Calculated properties

TPSS run on rock salt GaN finished: theoretical E_gap = 0.62 eV; vs experiment: GaN (phase not stated): band gap = 3.5 eV (direct, at low temperature)